Crystal & System & Method & Remark & Electric quadrupole coupling constant C_Q of the O-17 nucleus [MHz] \\
\hline
InGaZnO$_{4}$ in the amorphous state & O atom (bonded to 1 In and 2 Ga; 3.63 Å from the defect) at interstitial H (charge +1; as a hydroxyl; nearest metals Ga at 2.5 Å, In at 2.6 Å, In at 2.8 Å, Zn at 2.8 Å and Ga at 2.8 Å) & LAK on r2SCAN geometries & such values missed their lab check; a learned potential made the glass & -4.22 \\